DFT results

crystal; symmetry; method; energy above hull [meV/atom]; density [g/cm³]
Mo2OF8; C2/m; r²SCAN+U+rVV10; 76; 3.66